Calculated properties

In2SnTe (I-42d); G0W0@HSE06 with spin-orbit coupling; E_inv (G0W0, negative for inverted bands) 0.17 eV; energy margin of the class assignment at the G0W0 level 0.17 eV
Mg2CdTe3 (I-4m2); G0W0@HSE06 with spin-orbit coupling; E_inv (G0W0, negative for inverted bands) 3.04 eV; energy margin of the class assignment at the G0W0 level 3.04 eV
orthorhombic TiRuSi (titanium ruthenium silicide) (Pnma); G0W0@HSE06 with spin-orbit coupling; E_inv (G0W0, negative for inverted bands) 0.42 eV; energy margin of the class assignment at the G0W0 level 0.42 eV
trigonal PtAs (platinum arsenide) (P3̄m1); G0W0@HSE06 with spin-orbit coupling; E_inv (G0W0, negative for inverted bands) -3.62 eV; energy margin of the class assignment at the G0W0 level 0.15 eV
rhombohedral InHgPSe (R3m); G0W0@HSE06 with spin-orbit coupling; E_inv (G0W0, negative for inverted bands) 0.74 eV
Ga2SiTe (I-42d); G0W0@HSE06 with spin-orbit coupling; E_inv (G0W0, negative for inverted bands) 1.70 eV; energy margin of the class assignment at the G0W0 level 1.70 eV
C15 Cr₂Hf; G0W0@HSE06 with spin-orbit coupling; E_inv (G0W0, negative for inverted bands) -1.94 eV; energy margin of the class assignment at the G0W0 level 0.22 eV
rhombohedral Bi2Se3 (R-3m); G0W0@HSE06 with spin-orbit coupling; E_inv (G0W0, negative for inverted bands) 0.31 eV; energy margin of the class assignment at the G0W0 level 0.31 eV
AcAs (Fm-3m); G0W0@HSE06 with spin-orbit coupling; E_inv (G0W0, negative for inverted bands) 0.64 eV; energy margin of the class assignment at the G0W0 level 0.64 eV
zinc blende gallium bismide (F4̄3m); G0W0@HSE06 with spin-orbit coupling; E_inv (G0W0, negative for inverted bands) -1.86 eV; energy margin of the class assignment at the G0W0 level 1.86 eV
tetragonal Hf-Mo-Al compound HfMoAl₆ (P4/mmm); G0W0@HSE06 with spin-orbit coupling; E_inv (G0W0, negative for inverted bands) -2.44 eV; energy margin of the class assignment at the G0W0 level 0.10 eV
In2GeS (I-42d); G0W0@HSE06 with spin-orbit coupling; E_inv (G0W0, negative for inverted bands) 0.81 eV; energy margin of the class assignment at the G0W0 level 0.81 eV